Simulation summary

Compound  Case  Theory  Remark  Result
Si(111) with one H on each top Si atom  etch step (*Si)3SiH + HF(g) + HF(g) → (*Si)3SiF + HF(g) + H2(g) (HF replacing H, with a second HF as the proton's relay), 1.15 nm^2 surface supercell  r²SCAN+rVV10  -  r(Si-F) at the TS, bond formed 2.04 angstrom; r(F-H) at the TS, bond formed 1.13 angstrom; H-H distance at the transition state (a bond that the reaction forms) 0.94 Å; F-H interatomic distance at the saddle point, shorter of two bonds the reaction breaks 1.15 angstrom; F-H distance at the transition state, a bond that the reaction breaks, longer of two 1.24 angstrom; r(Si-H) at the TS, bond broken 1.70 angstrom
hydroxylated α-cristobalite SiO2(101) surface with a single-silanol density of 4.9 OH/nm²  etch step (*NH)(*O)2SiF + HF(g) + H2O(g) → (*O)2SiF2···*NH2 + H2O(g) (HF adding across the Si-N back bond, with H2O as the proton's relay; NH in place of one of the site's O neighbours), 1.63 nm^2 surface supercell  r²SCAN+rVV10  -  r(Si-F) at the TS, bond formed 1.78 angstrom; r(O-H) at the TS, bond formed 1.02 angstrom; r(N-H) at the TS, bond formed 1.69 angstrom; r(F-H) at the TS, bond broken 1.47 angstrom; r(O-H) at the TS, bond broken 1.05 angstrom; ω_imag at the TS, lower bound on its absolute value 159 cm⁻¹
amorphous Si3N4 terminated with 4.3 F atoms and 4.3 NH groups per nm²  etch step (*N)3SiF + HF(g) + H2O(g) → (*N)2SiF2 + *NH + H2O(g) (HF breaking the Si-N back bond, with H2O as the proton's relay), at the Si atom initially bonded to one F (1.58 Å) and three N (1.73, 1.77, 1.80 Å), 1.77 Å bond cleaved, 1.16 nm² surface cell  r²SCAN+rVV10  one patch of a glass that a learned potential made; one site of one small amorphous model; the surface is metastable, as it has a lower form  Si-F distance at the transition state (a bond that the reaction forms) 1.96 Å; O-H distance at the transition state (a bond that the reaction forms) 1.13 Å; N-H distance at the transition state (a bond that the reaction forms) 1.43 Å; scissile F–H bond length in the transition structure 1.23 angstrom; scissile O–H bond length in the transition structure 1.12 angstrom; scissile Si–N bond length in the transition structure 1.85 angstrom